Calculated properties

According to RPBE//rev-vdW-DF2, the elementary step CH3C* → CH2C* + H* at the Al/Co-terminated (110) surface of CoAl has an activation barrier from the adsorbed reactant of 0.83 eV.

According to r²SCAN+rVV10//rev-vdW-DF2, the decomposition of surface-bound SiH3SiH to surface-bound SiH3 and SiH on silicon-terminated tetragonal WSi2(112) (remark: the same calculation in rev-vdW-DF2 missed its lab check) has an activation barrier from the adsorbed reactant of 0.73 eV.